Calculated properties

r2SCAN with independent particles and HSE06's gap, at 589 nm gives BaCu2O2 (space group I41/amd) (gap: HSE06, wavelength: 589, thickness: 500) a refractive index at 589 nm (for photon energies below the direct gap) of 2.37 and a birefringence at 589 nm (if below the direct band gap) of 0.048.